Computed values

Q: What does M11 give for BaSrGeS4 (P21/m)?
A: The onset of strong absorption (10 per μm) is 8.610 eV, the reflectance at 589 nm is 8.937 %, the refractive index at 589 nm is 1.853, the extinction coefficient at 589 nm is 0.000, the refractive index at 193 nm is 2.076 and the extinction coefficient at 193 nm is 0.000.

Task: estimate the HSE06 result for LiCu3Cl4 (I-42m).
Answer: onset of strong absorption (10 per μm) 5.421 eV, reflectance at 589 nm 8.651 %, refractive index at 589 nm 1.833, extinction coefficient at 589 nm 0.000, refractive index at 193 nm 2.162 and extinction coefficient at 193 nm 0.344

Task: estimate the evGW@r²SCAN result for ordered Bi2Si0.5Ge0.5O5 (Cm).
Answer: onset of strong absorption (10 per μm) 5.578 eV, reflectance at 589 nm 12.84 %, refractive index at 589 nm 2.117, extinction coefficient at 589 nm 0.000, refractive index at 193 nm 2.981 and extinction coefficient at 193 nm 1.159

Q: What does SCAN0 give for ordered Mg0.8Zn0.2S0.2Te0.2Se0.6 (P1)?
A: The onset of strong absorption (10 per μm) is 5.174 eV, the reflectance at 589 nm is 13.10 %, the refractive index at 589 nm is 2.135, the extinction coefficient at 589 nm is 0.000, the refractive index at 193 nm is 3.119 and the extinction coefficient at 193 nm is 0.941.

Q: What does evGW0@PBEsol give for OsGe (P213)?
A: The onset of strong absorption (10 per μm) is 1.206 eV, the reflectance at 589 nm is 48.96 %, the refractive index at 589 nm is 4.906, the extinction coefficient at 589 nm is 1.889, the refractive index at 193 nm is 3.254 and the extinction coefficient at 193 nm is 2.676.

Q: What does r²SCAN give for YBi2ScO6 (P1)?
A: The onset of strong absorption (10 per μm) is 3.467 eV, the reflectance at 589 nm is 17.16 %, the refractive index at 589 nm is 2.415, the extinction coefficient at 589 nm is 0.000, the refractive index at 193 nm is 2.410 and the extinction coefficient at 193 nm is 1.563.

Q: What does r²SCAN give for SrGaTaO5 (C2/c)?
A: The onset of strong absorption (10 per μm) is 4.910 eV, the reflectance at 589 nm is 11.68 %, the refractive index at 589 nm is 2.038, the extinction coefficient at 589 nm is 0.000, the refractive index at 193 nm is 1.852 and the extinction coefficient at 193 nm is 1.171.

Task: estimate the PBEsol result for ordered Hg0.2Zn0.8S0.2Te0.7Se0.1 (C2).
Answer: onset of strong absorption (10 per μm) 1.694 eV, reflectance at 589 nm 32.24 %, refractive index at 589 nm 3.486, extinction coefficient at 589 nm 0.674, refractive index at 193 nm 1.476 and extinction coefficient at 193 nm 2.397

Q: What does r²SCAN give for VMoO5 (P4/n) (remark: doubtful)?
A: The onset of strong absorption (10 per μm) is 1.869 eV, the reflectance at 589 nm is 24.22 %, the refractive index at 589 nm is 2.483, the extinction coefficient at 589 nm is 0.988, the refractive index at 193 nm is 1.548 and the extinction coefficient at 193 nm is 1.303.

Task: estimate the LDA result for Ba3As2S8 (P-3m1).
Answer: onset of strong absorption (10 per μm) 2.851 eV, reflectance at 589 nm 22.97 %, refractive index at 589 nm 2.828, extinction coefficient at 589 nm 0.177, refractive index at 193 nm 2.008 and extinction coefficient at 193 nm 2.072

Q: What does HSE06+D3(BJ) give for Sb2OS2 (P4/nmm)?
A: The onset of strong absorption (10 per μm) is 0.946 eV, the reflectance at 589 nm is 54.05 %, the refractive index at 589 nm is 3.922, the extinction coefficient at 589 nm is 3.149, the refractive index at 193 nm is 1.403 and the extinction coefficient at 193 nm is 2.519.
In experiments on Sb2OS2 (kermesite, P-1), the refractive index is 2.75 (at 589 nm, anisotropic crystal).

Q: What does HSE06 give for β-cristobalite-type GeO2 (I-42d)?
A: The onset of strong absorption (10 per μm) is 6.588 eV, the reflectance at 589 nm is 4.572 %, the refractive index at 589 nm is 1.544 and the extinction coefficient at 589 nm is 0.000.
Experimentally, GeO2 (amorphous) has a refractive index of 1.6176 (at 486 nm).

Q: What does PBEsol give for Ag6AsPO8 (R3)?
A: The onset of strong absorption (10 per μm) is 2.536 eV, the reflectance at 589 nm is 17.65 %, the refractive index at 589 nm is 2.404, the extinction coefficient at 589 nm is 0.300, the refractive index at 193 nm is 1.873 and the extinction coefficient at 193 nm is 1.111.

Q: What does r²SCAN+rVV10 give for cotunnite HfO2 (Pnma)?
A: The onset of strong absorption (10 per μm) is 5.684 eV, the reflectance at 589 nm is 15.85 %, the refractive index at 589 nm is 2.323, the extinction coefficient at 589 nm is 0.000, the refractive index at 193 nm is 3.262 and the extinction coefficient at 193 nm is 0.552.
As measured, HfO2 (phase not stated) has a refractive index of 1.95 (infrared).

Q: What does PBEsol give for Sr2Sn3O8 (C2/m)?
A: The onset of strong absorption (10 per μm) is 3.888 eV, the reflectance at 589 nm is 11.94 %, the refractive index at 589 nm is 2.056, the extinction coefficient at 589 nm is 0.000, the refractive index at 193 nm is 2.316 and the extinction coefficient at 193 nm is 0.607.

Task: estimate the HSE06 result for Cu2ZnSiS2Te2 (Fmm2).
Answer: onset of strong absorption (10 per μm) 2.694 eV, reflectance at 589 nm 26.46 %, refractive index at 589 nm 3.103, extinction coefficient at 589 nm 0.207, refractive index at 193 nm 2.355 and extinction coefficient at 193 nm 2.100

Task: estimate the HSE06 result for AlGa7Ge4O20 (P2).
Answer: onset of strong absorption (10 per μm) 5.834 eV, reflectance at 589 nm 7.142 %, refractive index at 589 nm 1.729, extinction coefficient at 589 nm 0.000, refractive index at 193 nm 1.996 and extinction coefficient at 193 nm 0.203

Q: What does r²SCAN+rVV10 give for ordered MgAs0.5P3.5 (P1)?
A: The onset of strong absorption (10 per μm) is 2.385 eV, the reflectance at 589 nm is 32.26 %, the refractive index at 589 nm is 3.602, the extinction coefficient at 589 nm is 0.305, the refractive index at 193 nm is 2.103 and the extinction coefficient at 193 nm is 2.695.

Q: What does TASK give for NaSbSe2 (C2/m)?
A: The onset of strong absorption (10 per μm) is 2.311 eV, the reflectance at 589 nm is 33.92 %, the refractive index at 589 nm is 3.778, the extinction coefficient at 589 nm is 0.201, the refractive index at 193 nm is 0.877 and the extinction coefficient at 193 nm is 1.951.

Q: What does LDA give for Ba4SnS5 (I4/m)?
A: The onset of strong absorption (10 per μm) is 1.700 eV, the refractive index at 589 nm is 2.639, the refractive index at 193 nm is 1.927 and the extinction coefficient at 193 nm is 1.637.

Q: What does r²SCAN give for Na2ZrTeO6 (R-3)?
A: The onset of strong absorption (10 per μm) is 4.931 eV, the reflectance at 589 nm is 10.59 %, the refractive index at 589 nm is 1.965, the extinction coefficient at 589 nm is 0.000, the refractive index at 193 nm is 2.480 and the extinction coefficient at 193 nm is 1.197.

Task: estimate the r²SCAN result for Bi2OS2 (Cmc21).
Answer: onset of strong absorption (10 per μm) 2.411 eV, reflectance at 589 nm 36.02 %, refractive index at 589 nm 3.999, refractive index at 193 nm 1.234 and extinction coefficient at 193 nm 2.016

Task: estimate the r²SCAN result for Cs3KTe2Cl8I4 (P-4m2).
Answer: onset of strong absorption (10 per μm) 2.310 eV, reflectance at 589 nm 21.84 %, refractive index at 589 nm 2.755, extinction coefficient at 589 nm 0.010, refractive index at 193 nm 1.438 and extinction coefficient at 193 nm 0.185

Task: estimate the PBEsol result for Lu2W3O12 (C2/c).
Answer: onset of strong absorption (10 per μm) 3.917 eV, reflectance at 589 nm 16.85 %, refractive index at 589 nm 2.392, extinction coefficient at 589 nm 0.000, refractive index at 193 nm 2.220 and extinction coefficient at 193 nm 1.038

Q: What does CAM-B3LYP give for NaSbSeS (P2/m)?
A: The onset of strong absorption (10 per μm) is 4.462 eV, the reflectance at 589 nm is 21.67 %, the refractive index at 589 nm is 2.742, the extinction coefficient at 589 nm is 0.000, the refractive index at 193 nm is 3.537 and the extinction coefficient at 193 nm is 2.858.

Q: What does PBEsol give for CaAl2O4 (P21/m)?
A: The onset of strong absorption (10 per μm) is 5.830 eV, the reflectance at 589 nm is 9.056 %, the refractive index at 589 nm is 1.861, the extinction coefficient at 589 nm is 0.000, the refractive index at 193 nm is 2.257 and the extinction coefficient at 193 nm is 0.288.
In experiments on CaAl2O4 (P21/c), the refractive index is 1.643 (at 589 nm, single value).

Q: What does mBJ give for Zn3TeSe2 (I212121)?
A: The onset of strong absorption (10 per μm) is 3.161 eV, the reflectance at 589 nm is 26.67 %, the refractive index at 589 nm is 3.133, the extinction coefficient at 589 nm is 0.095, the refractive index at 193 nm is 1.678 and the extinction coefficient at 193 nm is 2.213.

Q: What does HSE06 give for Zn2Y3InGe2N8 (C2)?
A: The onset of strong absorption (10 per μm) is 3.649 eV, the reflectance at 589 nm is 18.70 %, the refractive index at 589 nm is 2.524, the extinction coefficient at 589 nm is 0.000, the refractive index at 193 nm is 2.432 and the extinction coefficient at 193 nm is 1.667.

Task: estimate the r²SCAN0 result for Sc2Ge2O7 (Fd-3m).
Answer: onset of strong absorption (10 per μm) 7.395 eV, reflectance at 589 nm 9.927 %, refractive index at 589 nm 1.920, extinction coefficient at 589 nm 0.000, refractive index at 193 nm 2.270 and extinction coefficient at 193 nm 0.000
In experiments on Sc2Ge2O7 (C2/m), the refractive index is 1.847.

Q: What does r²SCAN give for Mg2Pb3Se3Te2 (Imm2)?
A: The onset of strong absorption (10 per μm) is 1.879 eV, the reflectance at 589 nm is 46.83 %, the refractive index at 589 nm is 5.194, the extinction coefficient at 589 nm is 0.843, the refractive index at 193 nm is 1.605 and the extinction coefficient at 193 nm is 1.738.

Task: estimate the HSE06 result for ZrSe (I41md).
Answer: onset of strong absorption (10 per μm) 0.212 eV, reflectance at 589 nm 48.26 %, refractive index at 589 nm 3.235, refractive index at 193 nm 2.571 and extinction coefficient at 193 nm 2.200

Q: What does PBEsol give for GeSiN2O (Cc)?
A: The onset of strong absorption (10 per μm) is 5.161 eV, the reflectance at 589 nm is 11.19 %, the refractive index at 589 nm is 2.006, the extinction coefficient at 589 nm is 0.000, the refractive index at 193 nm is 2.324 and the extinction coefficient at 193 nm is 0.622.